Benchmark for NaAs (P212121)

Formation energy: calculated: r²SCAN+rVV10 -0.503 eV/atom; r2SCAN -0.512 eV/atom; HSEsol -0.442 eV/atom; HSE06 -0.438 eV/atom; PBEsol -0.362 eV/atom; SevenNet-0 (machine-learned potential) -0.388 eV/atom | measured: -96.2 kJ/mol, or -0.499 eV/atom (formation enthalpy, single crystal, 298.15 K)